First-principles data

Q: What does PBEsol on HSE06 geometries give for a complex of a niobium-on-hafnium substitution and a vacancy on the oxygen sublattice in baddeleyite-type hafnium(IV) oxide (net charge 0, electron spin 1/2, host O site with 4 bonds to Hf averaging 2.20 Å, symmetry close to C1)?
A: The summed spin population Σρ(Hf) is 0.10 electrons, the summed spin population Σρ(Nb) is 0.67 electrons and the summed spin population Σρ(O) is 0.23 electrons.